Computed values

bare Mo(110), reaction MoO2Cl2 → MoO2Cl* + Cl* at a full inhibitor layer of chlorotrimethylsilane (bound by SiMe3Cl → SiC3H9* + Cl*; 2.0 per nm²), less one molecule per cell,, 1.54 nm² cell, gas at 10 Pa by transition-state theory on r²SCAN+rVV10 (remark: not checked against measurements; an upper limit; with estimated vibrations) -> lg of the reactive collision probability at the surface at 400 °C 0.0
amorphous Si3N4 with 4.3×10¹⁴ cm⁻² NH2 and 4.3×10¹⁴ cm⁻² NH, reaction [C2H3O2]* + Mo(C6H6)2 → [C2H3O2]Mo(C6H6)* + C6H6 at a full inhibitor layer of acetic acid (bound by AcOH + NH2* → C2H3O2* + NH3; 4.3 per nm²), less one molecule per cell,, 10 Pa gas pressure, 1.16 nm² cell by transition-state theory on optB88-vdW//r²SCAN+rVV10 (remark: not checked against measurements; a structure isn't fully relaxed; from a constrained structure, not a true saddle; its edge-sharing tetrahedra may be unusually reactive; one patch of a glass that a learned potential made; the slab has a lower form; the true top may be higher; with estimated vibrations) -> lg of the reactive collision probability at the surface at 250 °C -2.2
bare W(110), reaction HfCpCl3 → Hf(C5H5)Cl2* + Cl* (HfCpCl3 = trichloro(cyclopentadienyl)hafnium), 1.13 nm² cell, gas at 10 Pa by transition-state theory on optB88-vdW//r²SCAN+rVV10 (remark: r2SCAN+rVV10 missed its lab check on sticking probabilities; an upper limit; no saddle was found) -> lg of the reactive collision probability at the surface at 250 °C 0.0
clean Ru(0001), reaction [C2H5S]* + HfCl4 → Cl* + [C2H5S]HfCl3 at a full inhibitor layer of ethanethiol (bound by EtSH → C2H5S* + ½ H2; 6.3 per nm²), less one molecule per cell,, 10 Pa gas pressure, 1.57 nm² cell by transition-state theory on r²SCAN+rVV10 (remark: not checked against measurements; no saddle was found; the products lie above the transition state; with estimated vibrations) -> lg of the reactive collision probability at the surface at 250 °C -11.1
clean (100) surface of TiN, reaction Ru(dmbd)(CO)3 → Ru(dmbd)(CO)2* + CO* (Ru(dmbd)(CO)3 = tricarbonyl(2,3-dimethylbutadiene)ruthenium) at a full inhibitor layer of acetylacetone (enol) (bound by Hacac → C5H7O2* + ½ H2; 3.4 per nm²), 10 Pa gas pressure, 1.78 nm² cell by transition-state theory on rev-vdW-DF2//r²SCAN+rVV10 (remark: not checked against measurements; from a constrained structure, not a true saddle; with estimated vibrations) -> lg of the reactive collision probability at the surface at 250 °C -42.0
a-TiO2 slab with 4.1 surface OH per nm², reaction C4H10O3P* + H2 → BuPO3H2 + H* at a full inhibitor layer of butylphosphonic acid (bound by BuPO3H2 + OH* → PC4H10O3* + H2O; 3.4 per nm²), 10 Pa gas pressure, 1.46 nm² cell by transition-state theory on HSE06-D3(BJ)//r²SCAN+rVV10 (remark: r2SCAN+rVV10 missed its lab check on layers' densities and losses; a lower path may exist; no saddle was found; one patch of a glass that a learned potential made) -> lg of the reactive collision probability at the surface at 250 °C -27.2
a-Ta2O5 slab with 4.7 surface OH per nm², reaction O-H* + Hf(NEtMe)4 → O-Hf(NEtMe)3* + HNEtMe (Hf(NEtMe)4 = tetrakis(ethylmethylamido)hafnium), 10 Pa gas pressure, 1.27 nm² cell by transition-state theory on r²SCAN+rVV10 (remark: this method missed its lab check on sticking probabilities; an upper limit; no saddle was found; one patch of a glass that a learned potential made; the slab has a lower form) -> lg of the reactive collision probability at the surface at 250 °C 0.0
gas-phase reaction Hf(N(CH3)2)3Cp + SiH3NHSiH3 → Hf(N(SiH3)2)(N(CH3)2)3 + CpH, second reactant: a molecular model of an imide bridge; surface modeled: silicon nitride by transition-state theory with Eckart tunneling on ωB97M-V//ωB97X-D3(BJ) (remark: not checked against measurements) -> common logarithm of the limiting high-pressure reaction probability per collision at 100 °C -21.8, common logarithm of the limiting high-pressure reaction probability per collision at 200 °C -18.8, common logarithm of the limiting high-pressure reaction probability per collision at 300 °C -16.8, common logarithm of the limiting high-pressure reaction probability per collision at 400 °C -15.3
the gas-phase reaction HN(CH3)2 + SiH(OSiH3)3 → H2 + Si(OSiH3)3(N(CH3)2), second reactant: a molecular model of a hydride; surface modeled: silica by transition-state theory with Eckart tunneling on ωB97M-V//ωB97X-D3(BJ) (remark: not checked against measurements) -> common logarithm of the limiting high-pressure reaction probability per collision at 100 °C -21.2, common logarithm of the limiting high-pressure reaction probability per collision at 200 °C -18.1, common logarithm of the limiting high-pressure reaction probability per collision at 300 °C -16.0, common logarithm of the limiting high-pressure reaction probability per collision at 400 °C -14.5
gas-phase abstraction reaction of H atoms with RhCl(PF3)2 to give Rh(PF3)2 and HCl by transition-state theory with Eckart tunneling on ωB97M-V//ωB97X-D3(BJ) (remark: not checked against measurements; in ωB97M-V at 300 °C it's limited by collisions, so only an upper bound; part of the path wasn't followed, so the barrier may be higher; overstated, as the saddle lies below the reactants) -> common logarithm of the limiting high-pressure reaction probability per collision at 100 °C 0.0, common logarithm of the limiting high-pressure reaction probability per collision at 200 °C 0.0, common logarithm of the limiting high-pressure reaction probability per collision at 300 °C 0.0, common logarithm of the limiting high-pressure reaction probability per collision at 400 °C 0.0
clean amorphous Al2O3, reaction MoCl5 → MoCl4* + Cl*, 10 Pa gas pressure, 1.11 nm² cell by transition-state theory on r²SCAN+rVV10 (remark: this method missed its lab check on sticking probabilities; an upper limit; no saddle was found; one patch of a glass that a learned potential made) -> lg of the reactive collision probability at the surface at 250 °C 0.0
reaction TiCl4(g) + SiHCl3(g) → Ti(SiCl3)Cl3(g) + HCl(g) by transition-state theory with Eckart tunneling on ωB97M-V//ωB97X-D3(BJ) (remark: not checked against measurements) -> common logarithm of the limiting high-pressure reaction probability per collision at 100 °C -33.3, common logarithm of the limiting high-pressure reaction probability per collision at 200 °C -27.2, common logarithm of the limiting high-pressure reaction probability per collision at 300 °C -23.3, common logarithm of the limiting high-pressure reaction probability per collision at 400 °C -20.4
reaction of Co(CH2CHCH2)(CO)3 with N2H4 to form Co(NH2NH)(CO)3 and CH3CHCH2 in the gas phase by transition-state theory with Eckart tunneling on ωB97M-V//ωB97X-D3(BJ) (remark: this method missed its lab check on rates) -> common logarithm of the limiting high-pressure reaction probability per collision at 100 °C -19.1, common logarithm of the limiting high-pressure reaction probability per collision at 200 °C -16.3, common logarithm of the limiting high-pressure reaction probability per collision at 300 °C -14.3, common logarithm of the limiting high-pressure reaction probability per collision at 400 °C -13.0
gas-phase reaction CoCp(CO) + Si(OH)2(OSiH3)2 → CoH(OSi(OH)(OSiH3)2)Cp(CO), second reactant: a molecular model of a geminal silanol; surface modeled: silica by transition-state theory with Eckart tunneling on ωB97M-V//ωB97X-D3(BJ) (remark: not checked against measurements; needs a change of spin, so may be far slower) -> log10 of the fraction of collisions leading to reaction at 100 °C (singlet path, high-pressure limit) -19.4, log10 of the fraction of collisions leading to reaction at 200 °C (singlet path, high-pressure limit) -17.1, log10 of the fraction of collisions leading to reaction at 300 °C (singlet path, high-pressure limit) -15.5, log10 of the fraction of collisions leading to reaction at 400 °C (singlet path, high-pressure limit) -14.4
hydroxylated m-ZrO2(-111) surface (4.5 bridging OH/nm²), reaction Hf(NEtMe)4 → Hf(NEtMe)3* + NEtMe* (with further changes of bonds; Hf(NEtMe)4 = tetrakis(ethylmethylamido)hafnium), 10 Pa gas pressure, 1.33 nm² cell by transition-state theory on optB88-vdW//r²SCAN+rVV10 (remark: r2SCAN+rVV10 missed its lab check on sticking probabilities; a higher saddle may lie on the way; an upper limit; no saddle was found) -> lg of the reactive collision probability at the surface at 250 °C 0.0